O2/MoSi2(110) (tetragonal phase, Mo/Si-terminated)
functional: detailed balance with unit sticking on rev-vdW-DF2
remark: this method missed its lab check on binding energies; some starts fell apart, so it may be short-lived
log₁₀ of the desorption rate coefficient in s⁻¹ at 200 °C: -12.6
log₁₀ of the desorption rate coefficient in s⁻¹ at 300 °C: -7.5
log₁₀ of the desorption rate coefficient in s⁻¹ at 400 °C: -4.0